Formula, Space group, System, Method, Remark, Substitution energy E_sub [eV]
Zn2NiCo, Fm-3m, "Fe incorporated on the Ni sublattice, site fraction 1/8", MACE-MPA-0 (machine-learned potential), -, 0.61
Al3Pt2, P-3m1, "W incorporated on the Al sublattice (11-fold site), site fraction 1/27", HSE, -, 3.71
La2MgSi2, P4/mbm, "Ba incorporated on the La sublattice, site fraction 1/12", HSE, -, 1.53
In4As3Sb, I-42m, "Sn incorporated on the As sublattice (site 2 of 2), site fraction 1/12", r²SCAN, -, 1.39
Zn7PtSr2, C222, "Ni incorporated on the Zn sublattice (site 4 of 5), site fraction 1/21", r²SCAN, doubtful, 0.36
MgZnO2, Cmmm, "N substituting for O (site 3 of 4), 1 in 12", r²SCAN+D3(BJ), -, 5.04
TiZr2GeO8, Cmmm, "P incorporated on the O sublattice (next to 1 Ge and 2 Zr), site fraction 1/32", MACE-MPA-0 (machine-learned potential), -, 6.68
C11b AlCr2, -, "Hf incorporated on the Cr sublattice, site fraction 1/18", HSE, -, 0.52
Sn3TaS8, P-3m1, "As incorporated on the S sublattice (site 4 of 4), site fraction 1/24", BEEF-vdW, doubtful: it includes the strain energy of another functional's geometry, 1.96
β-MoGe2, I4/mmm, "As incorporated on the Ge sublattice, site fraction 1/18", GGA-PBEsol, -, 0.14
FeLa2LiO6, R-3, "Ti incorporated on the La sublattice, site fraction 1/8", MS0, not the ground state; doubtful: it includes the strain energy of another functional's geometry, 1.59
Cd5S3Se2, C2, "In incorporated on the Cd sublattice (site 1 of 3), site fraction 1/15", HSE, doubtful: it includes the strain energy of another functional's geometry, 1.07
CaZn4Ge3, P4/mmm, "Ga substituting for Ge (5-fold site), 1 in 12", PBEsol+D3(BJ), doubtful: it includes the strain energy of another functional's geometry, -0.20
FeZrBr6, C2/m, "Cu substituting for Fe, 1 in 4", PET-OMat-S (machine-learned potential), doubtful: it includes the strain energy of another functional's geometry, 0.49
stannite-type SnCdCu2Se4, -, "Si incorporated on the Se sublattice, site fraction 1/16", GGA-PBEsol, -, 2.09
D019 Ga3Pu, -, "Zn incorporated on the Ga sublattice, site fraction 1/18", GGA-PBEsol, not the ground state, 0.54